{"formula": "alpha-Si3N4", "case": "O substituting for N (ON), on the 6c site with 3 Si neighbours at a mean 1.73 Å", "xc": "HSE06", "remark": "this method missed its lab check", "highest stable charge [e]": 1, "lowest stable charge [e]": -1}
{"formula": "gaseous ReO3Cl", "case": "name: chlorotrioxorhenium", "xc": "binary-encounter-Bethe (BEB) theory on Hartree-Fock orbitals with an ωB97M-V threshold", "remark": "not checked against measurements; Hartree-Fock's electronic state may differ from DFT's", "electron-impact ionization rate coefficient (Maxwellian electrons, kT = 2 eV) [m³/s]": 6.5e-17, "electron-impact ionization rate coefficient (Maxwellian electrons, kT = 3 eV) [m³/s]": 8.2e-16, "electron-impact ionization rate coefficient (Maxwellian electrons, kT = 5 eV) [m³/s]": 7.5e-15, "electron-impact ionization rate coefficient (Maxwellian electrons, kT = 10 eV) [m³/s]": 5.1e-14}